Task: estimate the LAK on r2SCAN geometries result for an O atom (of a hydroxyl; neighbours Ga at 1.88 Å (which has 4 O), In at 2.15 Å (5 O); H at 0.966 Å; 0.97 Å from the defect) at interstitial H (charge +1; as a hydroxyl; nearest metals Ga at 2.4 Å, In at 2.6 Å, Zn at 3.2 Å, Zn at 3.4 Å and Ga at 3.8 Å) in a-InGaZnO₄ (low density, 5.24 g/cc) (remark: such values missed their lab check; a learned potential made the glass; the structure isn't a minimum in HSE06; the sign means little, as η is near 1).
Answer: NQCC C_Q for ¹⁷O -7.32 MHz and asymmetry η_Q of the quadrupole coupling tensor 0.97